{"compound": "clean (100) surface of MgO", "system": "surface Mg atom (bonded to 5 O, and to Cl of the adsorbate; 0.1 Å above the adsorbate-free surface's top heavy atom; one of 4 alike) beside intact adsorbed SiCl4, coverage 0.71 per nm²", "method": "PBEsol ΔSCF on r²SCAN+rVV10 geometries", "remark": "its lab check passed, but had no case like this; a bond of the surface opens", "core-level Mg 2p3/2 binding-energy shift (relative to the substrate's own line) [eV]": 0.85}